CH3CH2OH adsorbed on Mo(110) precovered with 2.3 acac per nm², 1.75 nm² cell, acac: acetylacetonate
functional: RPBE//rev-vdW-DF2
remark: the same calculation in rev-vdW-DF2 missed its lab check on clean surfaces; the layer has a lower arrangement that the search missed; the clean surface's cell may differ in width
ΔΔE_ads vs. clean surface (positive = weaker binding): 0.32 eV